Calculated properties

Calculations on CdHgSe₂ (cadmium mercury selenide) (R3m, no. 160) with Stillinger-Weber (force field) yield a Voigt–Reuss–Hill shear modulus of 24.60 GPa, a Hill-averaged Young's modulus of 63.84 GPa, an energy difference ΔE with respect to the Pmn21 phase of 0.060 meV per atom, a polycrystalline Poisson's ratio ν (Hill average) of 0.298, a polycrystalline P-wave velocity of 3.491 km/s and a polycrystalline transverse sound velocity of 1.874 km/s.
Calculations on Ba2AlTaO6 (P4/mmm) with DFT (PBEsol) yield a Voigt–Reuss–Hill shear modulus of 114.8 GPa, a Hill-averaged Young's modulus of 281.9 GPa, a polycrystalline Poisson's ratio ν (Hill average) of 0.228, a polycrystalline P-wave velocity of 6.563 km/s and a polycrystalline transverse sound velocity of 3.896 km/s.
With MACE-MPA-0+D3(BJ) (machine-learned potential), we obtain for Li3PSeS3 (Amm2) a Voigt–Reuss–Hill shear modulus of 11.96 GPa, a Hill-averaged Young's modulus of 32.21 GPa, an ω_max(Γ) of the simulation cell of 522.0 cm^-1 and an E − E(Cm ordering) of 2.342 meV per atom.
Calculations on AsIn₃P₂ (Imm2, no. 44) with GFN1-xTB (tight binding) yield a Voigt–Reuss–Hill shear modulus of 21.44 GPa, a Hill-averaged Young's modulus of 57.69 GPa, a polycrystalline Poisson's ratio ν (Hill average) of 0.346, an estimated Vickers hardness (empirical correlation) of 3.237 GPa, a polycrystalline P-wave velocity of 4.293 km/s and a polycrystalline transverse sound velocity of 2.085 km/s.
Calculations on CoPd₂Pt intermetallic (P2/m, no. 10) with EAM (force field) yield a Voigt–Reuss–Hill shear modulus of 71.40 GPa, a Hill-averaged Young's modulus of 195.3 GPa, a polycrystalline Poisson's ratio ν (Hill average) of 0.367, a polycrystalline P-wave velocity of 4.934 km/s, a polycrystalline transverse sound velocity of 2.258 km/s and a Debye temperature (elastic) of 315.6 K.
Calculations on Hf₃Zr₅Si₈ (hafnium zirconium silicide) (Pm, no. 6) with PET-MAD-S 1.6 (machine-learned potential) yield a Voigt–Reuss–Hill shear modulus of 89.58 GPa and a Hill-averaged Young's modulus of 219.2 GPa.
With MACE-MPA-0 (machine-learned potential), we obtain for InS (Pnnm) (remark: doubtful: it relaxed to a cell whose proportions differ from the given one's by over 8%) a Voigt–Reuss–Hill shear modulus of 16.12 GPa, a Hill-averaged Young's modulus of 40.97 GPa, a polycrystalline Poisson's ratio ν (Hill average) of 0.271, a polycrystalline P-wave velocity of 3.237 km/s, a polycrystalline transverse sound velocity of 1.815 km/s and a Debye temperature (elastic) of 205.9 K.
In the lab, BN (F-43m) shows a shear modulus of 409 GPa (cubic) and a Young's modulus of 900 GPa (cubic). With GFN1-xTB (tight binding), we obtain for cubic BN a Voigt–Reuss–Hill shear modulus of 359.4 GPa, a Hill-averaged Young's modulus of 824.7 GPa and an energy difference ΔE with respect to the P6̄m2 phase of -116.3 meV per atom.
With DFT (PBEsol), we obtain for MgS (magnesium sulfide) (F4̄3m, no. 216) a Voigt–Reuss–Hill shear modulus of 18.25 GPa, a Hill-averaged Young's modulus of 49.59 GPa, an elastic modulus C11 of 71.29 GPa, an elastic modulus C12 of 52.03 GPa and an elastic modulus C44 of 27.96 GPa.
Calculations on MgZnCl₄ (magnesium zinc chloride) (C2/m, no. 12) with MACE-MPA-0+D3(BJ) (machine-learned potential) yield a Voigt–Reuss–Hill shear modulus of 16.40 GPa, a Hill-averaged Young's modulus of 41.73 GPa and a polycrystalline Poisson's ratio ν (Hill average) of 0.272.
Calculations on Y₂ScAlN₄ (yttrium scandium aluminum nitride) (R3̄m, no. 166) with MACE-MPA-0 (machine-learned potential) yield a Voigt–Reuss–Hill shear modulus of 112.1 GPa, a Hill-averaged Young's modulus of 280.0 GPa, an elastic modulus C11 of 338.1 GPa, an elastic modulus C12 of 123.2 GPa, an elastic modulus C13 of 84.41 GPa and an elastic modulus C33 of 413.2 GPa.
Calculations on NiIr intermetallic (Imma, no. 74) with MACE-MPA-0 (machine-learned potential) yield a Voigt–Reuss–Hill shear modulus of 128.7 GPa, a Hill-averaged Young's modulus of 335.4 GPa, an ω_max(Γ) of the simulation cell of 222.2 cm^-1, an E − E(P4/mmm ordering) of 0.139 meV per atom, a polycrystalline Poisson's ratio ν (Hill average) of 0.303 and a polycrystalline P-wave velocity of 5.319 km/s.